Simulation summary

## CuPdHf(110) (space group I4mm), d_slab = 9.5 Å
hybrid DFT (HSE06) results
work function: 4.30 eV

## In₇Mg₂ (space group P3̄1m)
DFT (PBEsol) results
remark: doubtful: the k-mesh, or the interpolation on it, may be too coarse
average DOS within approximately ±0.2 eV of the Fermi level: 0.290 states/eV per atom

## Fe2NiGa (space group F-43m)
N12 results
remark: doubtful: it includes the strain energy of another functional's geometry
E_f: -0.25 eV atom⁻¹

## AgSr₂(001) (space group Pnma), d_slab = 11.1 Å
hybrid DFT (HSE06) results
work function: 2.54 eV

## NbHf₃S₈ (space group P3̄m1), neutral Nbᵢ, 36-atom cell, μi = μi(pure element)
rVV10 results
remark: doubtful: the cells may differ in a second way, such as a distortion that only some of them made, so their differences needn't come from the stated change
defect formation enthalpy ΔHf: -1.19 eV

## RuFe₂CrTa₂ (space group C2/m)
DFT (r2SCAN) results
average DOS within approximately ±0.4 eV of the Fermi level: 0.909 states/eV per atom
spin polarization near EF: 3.79 %
maximum spin magnetic moment on a single atom: 2.554 μB

## Cr₂WV (space group P4/mmm), Zr_{W}, 1 out of 8
r²SCAN+SOC results
remark: doubtful: the average over energy may be far from the value at the Fermi level itself, and can even change the other way
average DOS within approximately ±0.4 eV of the Fermi level: 0.694 states/eV per atom

## CoGa2S4 (space group I-4)
r²SCAN+rVV10 results
maximum spin magnetic moment on a single atom: 2.388 μB

## Nb₂LaO₆(110) (space group C2/m), d_slab = 7.3 Å
PBEsol+DMFT results
largest paramagnetic-state d-shell local moment at long times: 0.041 μB
largest instantaneous d-shell magnetic moment: 1.409 μB

## Ga₆ZnMg₅(001) (space group Immm), d_slab = 12.7 Å
DFT (PBEsol) results
remark: doubtful
average DOS within approximately ±0.2 eV of the Fermi level: 0.364 states/eV per atom

## Al₅NiCo₂Ru₂(112̄0) (space group R3̄m), d_slab = 8.2 Å
hybrid DFT (HSE06) results
average DOS within approximately ±0.2 eV of the Fermi level: 0.350 states/eV per atom

## NiRhY₄(001) (space group C2/c), d_slab = 10.1 Å
r²SCAN+rVV10 results
average DOS within approximately ±0.2 eV of the Fermi level: 0.870 states/eV per atom

## IrO2 (space group P42/mnm), Re substituting for Ir, 1 in 8
hybrid DFT (HSE06) results
average DOS within approximately ±0.4 eV of the Fermi level: 0.124 states/eV per atom
maximum spin magnetic moment on a single atom: 0.849 μB

## α-Ti (space group P6₃/mmc)
hybrid DFT (HSE06) results
average DOS within approximately ±0.4 eV of the Fermi level: 0.720 states/eV per atom

## Sn₃Ni(0001) (space group P6₃/m), d_slab = 5.9 Å
hybrid DFT (HSE06) results
remark: doubtful: it includes the strain energy of another functional's geometry
surface energy σ: 0.46 J/m²

## TaNi2Al3 (space group P4/mmm), neutral Ni vacancy, 24-atom cell
DFT (r2SCAN) results
mean radial shift ⟨Δr⟩ of the defect's first neighbours (negative if inward): -0.057 Å
largest atomic shift in the host crystal: 0.061 Å

## SnHf₃S₈ (space group P2/m), 2D sheet, 2-layer-thick film
HSE06+D3(BJ) results
calculated VBM–CBM gap: 1.69 eV

## MoZrTi₂Te₈ (space group P2/m), 2D sheet, 1-layer-thick film
r²SCAN+rVV10 results
remark: not the ground state; doubtful
spin polarization near EF: 36.57 %

## Al₄GaIn₃N₈ (space group P3m1)
mBEEF results
calculated maximum bandgap in the neighbourhood of the Fermi energy: 0.678 eV
calculated E_LUMO − E_HOMO: 0.678 eV

## Al₂YInN₄ (space group P3m1), neutral V_{Y}, biaxial ε∥ = +3%, (0001) plane in the ordered lattice's basis, cell size 32 atoms
DFT (PBEsol) results
mean radial shift ⟨Δr⟩ of the defect's first neighbours (negative if inward): 0.265 Å
largest atomic shift in the host crystal: 1.098 Å

## Cd₂Li₂RbCsTe₄ (space group C222)
PBEsol+D3 results
cell volume per atom: 31.2 Å³ per atom

## D4-ordered AgSbTe₂(110), d_slab = 6.0 Å
DFT (r2SCAN) results
electron affinity: 3.87 eV

## AlHf₆As₂ (space group P6̄2m)
DFT (r2SCAN) results
average DOS within approximately ±0.4 eV of the Fermi level: 0.324 states/eV per atom
G_Hill: 74.91 GPa
Young's modulus E in the Hill approximation: 189.7 GPa
elastic stiffness c11: 243.5 GPa
elastic stiffness c12: 94.97 GPa
elastic stiffness c13: 90.66 GPa

## Ag8Cu, (100) film, about 9 Å thick ({731} on the underlying cubic axes)
hybrid DFT (HSE06) results
average DOS within approximately ±0.2 eV of the Fermi level: 0.219 states/eV per atom